{"compound": "Rb3CsAs4O8", "space_group": "Pm", "method": "PBEsol", "alloy formation enthalpy from the Pbcm parent compounds RbAsO2 and CsAsO2 [meV atom⁻¹]": 3.664}